Within DFT-HSE06, Y-doped wurtzite ZnO with Y on 4.17% of cation sites and charge-compensating vacancies on 2.08% of cation sites (zero stress, one Zn45Y2O48 special quasirandom structure (SQS)) (remark: the same calculation in r2SCAN+rVV10 missed its lab check) is found to have an optical permittivity perpendicular to c of 3.70 and an optical permittivity along c of 3.76.